crystal & case & functional & remark & result \\
\hline
restructured low-cristobalite SiO$_{2}$(101) carrying NH$_{2}$, after exchanging 0.6 NH$_{2}$ nm⁻² for F & reaction NH2(surface) + 1/2 F2(g) → F(surface) + 1/2 N2(g) + H2(g), 1.63 nm² supercell & RPBE//r²SCAN+rVV10 & not checked against measurements; the surface is metastable, as it has a lower form & average ΔE of reaction over the coverage range from zero to the present coverage -2.78 eV \\
S-covered Au(100) at a coverage of 0.7 S atoms/nm², starting from the clean surface & reaction H2S(g) → S(surface) + H2(g), 1.34 nm² supercell & RPBE//r²SCAN+rVV10 & r2SCAN+rVV10 missed its lab check & average ΔE of reaction over the coverage range from zero to the present coverage 0.01 eV \\
Cl-covered Pd(100) at a coverage of 3.3 Cl atoms/nm², starting from the clean surface & reaction Cl(g) → Cl(surface), 1.21 nm² supercell & RPBE//r²SCAN+rVV10 & r2SCAN+rVV10 missed its lab check; its electronic state is in doubt; r2SCAN+rVV10's magnetism here may be an artefact & average ΔE of reaction over the coverage range from zero to the present coverage -2.80 eV \\
rearranged form of fluorinated α-Al2O3(1-102), with terminal F and bridging F, after replacing 3.3 O per nm² by 2 F each & reaction O(surface) + F2(g) → 2 F(surface) + 1/2 O2(g), 1.22 nm² supercell & HSE06//r²SCAN+rVV10 & not checked against measurements; a rebuilt layer, which a real surface needn't reach & average ΔE of reaction over the coverage range from zero to the present coverage -4.70 eV \\
initially bare W(110), after adsorbing 10.6 N per nm² & reaction NH3(g) → N(surface) + 3/2 H2(g), 0.85 nm² cell & r²SCAN+rVV10 & this method missed its lab check; a rebuilt layer, which a real surface needn't reach & average ΔE of reaction over the coverage range from zero to the present coverage -0.73 eV \\
GaN(0001), with NH2 on three in four of the top Ga atoms and NH3 on the rest, after adsorbing 1.0 HCl per nm² & reaction HCl(g) → HCl(surface, split or whole), 1.05 nm² cell & RPBE//r²SCAN+rVV10 & not checked against measurements; a rebuilt layer, which a real surface needn't reach; the polar slab has an unscreened field & average ΔE of reaction over the coverage range from zero to the present coverage -1.03 eV \\
O-covered Ag(111) at a coverage of 20.8 O atoms/nm², starting from the clean surface & reaction O(g) → O(surface), 0.86 nm² supercell & rev-vdW-DF2//r²SCAN+rVV10 & r2SCAN+rVV10 missed its lab check; a rebuilt layer, which a real surface needn't reach; the slab may be too thin & average ΔE of reaction over the coverage range from zero to the present coverage -3.46 eV \\
TaN(100) slab (cubic polymorph), initially bare, with H surface coverage of 20.8 atoms per square nanometre & reaction 1/2 H2(g) → H(surface), 0.77 nm² supercell & r²SCAN+rVV10 & not checked against measurements; a rebuilt layer, which a real surface needn't reach; r2SCAN+rVV10's magnetism here may be an artefact; the slab may be too thin; the starting surface has a lower form & average ΔE of reaction over the coverage range from zero to the present coverage -0.48 eV; average ΔE of reaction over the coverage range from 15.6 per nm² to the present coverage -0.57 eV \\
H-passivated Ge(110), one H per top Ge, with 26.5 nm⁻² O added by adsorption & reaction H2O(g) → O(surface) + H2(g), 1.36 nm² supercell & RPBE//r²SCAN+rVV10 & r2SCAN+rVV10 missed its lab check on metals; a rebuilt layer, which a real surface needn't reach & average ΔE of reaction over the coverage range from zero to the present coverage 0.21 eV \\
O adsorbed on clean GaAs(110), coverage 8.9 nm⁻² & reaction H2O(g) → O(surface) + H2(g), 1.35 nm² supercell & HSE06//r²SCAN+rVV10 & r2SCAN+rVV10 missed its lab check on metals; a rebuilt layer, which a real surface needn't reach & average ΔE of reaction over the coverage range from zero to the present coverage 0.23 eV \\
initially bare α-MoO3(010), after replacing 0.8 O per nm² by 2 Cl each & reaction O(surface) + Cl2(g) → 2 Cl(surface) + 1/2 O2(g), 1.29 nm² cell & HSE06//r²SCAN+rVV10 & not checked against measurements; a rebuilt layer, which a real surface needn't reach; the slab may be too thin & average ΔE of reaction over the coverage range from zero to the present coverage 1.58 eV \\
anatase TiO$_{2}$(001) after O-to-F exchange of 10.9 O atoms/nm² (2 F per O removed), starting from the clean surface & reaction O(surface) + 2 HF(g) → 2 F(surface) + H2O(g), 1.28 nm² supercell & RPA@PBEsol//r²SCAN+rVV10 & not checked against measurements; a rebuilt layer, which a real surface needn't reach; the starting surface has a lower form & average ΔE of reaction over the coverage range from zero to the present coverage -1.15 eV \\
formerly bare NbN(100) after exchanging 10.3 N per nm² for F at 3 F per N & reaction N(surface) + 3/2 F2(g) → 3 F(surface) + 1/2 N2(g), 0.78 nm² supercell & RPBE//r²SCAN+rVV10 & not checked against measurements; a rebuilt layer, which a real surface needn't reach; the slab may be too thin & average ΔE of reaction over the coverage range from zero to the present coverage -9.11 eV \\
CoSi$_{2}$(111) (Si/Co/Si trilayer termination) + 8.2 Br/nm² (adsorbed on the bare surface) & reaction 1/2 Br2(g) → Br(surface), 1.10 nm² supercell & RPBE//r²SCAN+rVV10 & not checked against measurements & average ΔE of reaction over the coverage range from zero to the present coverage -1.21 eV; average ΔE of reaction over the coverage range from 3.6 per nm² to the present coverage -1.23 eV \\
bare 2×1-reconstructed diamond(100), dimers symmetric, following chlorine adsorption to 2.0 × 10¹⁴ cm⁻² & reaction HCl(g) → Cl(surface) + 1/2 H2(g), 1.01 nm² supercell & r²SCAN+rVV10 & this method missed its lab check on metals; r2SCAN+rVV10's magnetism here may be an artefact & average ΔE of reaction over the coverage range from zero to the present coverage -1.31 eV \\
4H-SiC(11-20), clean before adsorbing 22.4 H nm⁻² & reaction 1/2 H2(g) → H(surface), 1.07 nm² supercell & RPBE//r²SCAN+rVV10 & r2SCAN+rVV10 missed its lab check on metals; a rebuilt layer, which a real surface needn't reach & average ΔE of reaction over the coverage range from zero to the present coverage -0.67 eV; average ΔE of reaction over the coverage range from 18.7 per nm² to the present coverage 0.22 eV \\